Simulation summary

ωB97X-D3(BJ) gives gaseous NbCl4(OiPr)⁻ (doublet, anion of: tetrachloro(isopropoxo)niobium) a largest Cl-Nb-O angle of 120 degrees.